Computed values

Within CAM-B3LYP, Hg6S2TeSe3 (P1) (remark: doubtful: it includes the strain energy of another functional's geometry) is found to have an energy of mixing ΔE$_{mix}$ (reference states: Hg$_3$SSe$_2$ and Hg$_3$STe$_2$, both in space group Cmc21) of -13.15 meV atom⁻¹.